DFT results

We ran DFT-r2SCAN on RuNiLa (Imma, No. 74) and found that its lanthanum electric field gradient (Vzz) is -1.92 ×10²¹ V/m², its asymmetry parameter of the electric field gradient at La is 0.76, its absolute value of the nuclear quadrupole coupling constant of lanthanum is 9.58 MHz, its maximum lanthanum nuclear quadrupole resonance (NQR) frequency is 1.93 MHz, its nickel electric field gradient (Vzz) is -4.20 ×10²¹ V/m² and its asymmetry parameter of the electric field gradient at Ni is 0.38.

We ran r2SCAN+rVV10 on beta-In₂CdSe₄ (I4̄, No. 82) and found that its cadmium electric field gradient (Vzz) is -0.135 ×10²¹ V/m², its asymmetry parameter of the electric field gradient at Cd is 0.00, its selenium electric field gradient (Vzz) is -15.0 ×10²¹ V/m² and its asymmetry parameter of the electric field gradient at Se is 0.60.

We ran DFT-r2SCAN on PdCoCaSi₂ (I4̄m2, No. 119) and found that its calcium electric field gradient (Vzz) is -0.86 ×10²¹ V/m², its asymmetry parameter of the electric field gradient at Ca is 0.03, its absolute value of the nuclear quadrupole coupling constant of calcium is 0.846 MHz, its maximum calcium nuclear quadrupole resonance (NQR) frequency is 0.181 MHz, its cobalt electric field gradient (Vzz) is -1.52 ×10²¹ V/m² and its asymmetry parameter of the electric field gradient at Co is 0.01.

We ran r2SCAN+rVV10 on UMgRb₂Te₄ (P2/m, No. 10) and found that its magnesium electric field gradient (Vzz) is 0.52 ×10²¹ V/m², its asymmetry parameter of the electric field gradient at Mg is 0.43, its absolute value of the nuclear quadrupole coupling constant of magnesium is 2.51 MHz and its maximum magnesium nuclear quadrupole resonance (NQR) frequency is 0.729 MHz.

We ran DFT-r2SCAN on PaGaF₆ (Fm3̄m, No. 225) and found that its gallium electric field gradient (Vzz) is 0.00 ×10²¹ V/m², its protactinium electric field gradient (Vzz) is 0.00 ×10²¹ V/m², its fluorine electric field gradient (Vzz) is 4.14 ×10²¹ V/m² and its asymmetry parameter of the electric field gradient at F is 0.00.

When HfTlLiCl₆ (P3̄1c, No. 163) is calculated with r2SCAN+rVV10, the hafnium electric field gradient (Vzz) is -1.45 ×10²¹ V/m², the asymmetry parameter of the electric field gradient at Hf is 0.00, the absolute value of the nuclear quadrupole coupling constant of hafnium is 118 MHz, the maximum hafnium nuclear quadrupole resonance (NQR) frequency is 25.4 MHz, the chlorine electric field gradient (Vzz) is 6.27 ×10²¹ V/m² and the asymmetry parameter of the electric field gradient at Cl is 0.33.

When AuNi₄N (C2/c, No. 15) is calculated with DFT-r2SCAN, the nitrogen electric field gradient (Vzz) is -0.77 ×10²¹ V/m², the asymmetry parameter of the electric field gradient at N is 0.48, the absolute value of the nuclear quadrupole coupling constant of nitrogen is 0.379 MHz and the maximum nitrogen nuclear quadrupole resonance (NQR) frequency is 0.330 MHz.

We ran r2SCAN+rVV10 on C4H14Cl2N2 (P21/c) and found that its nitrogen electric field gradient (Vzz) is 1.66 ×10²¹ V/m², its asymmetry parameter of the electric field gradient at N is 0.22, its absolute value of the nuclear quadrupole coupling constant of nitrogen is 0.819 MHz, its maximum nitrogen nuclear quadrupole resonance (NQR) frequency is 0.659 MHz, its chlorine electric field gradient (Vzz) is -1.70 ×10²¹ V/m² and its asymmetry parameter of the electric field gradient at Cl is 0.71.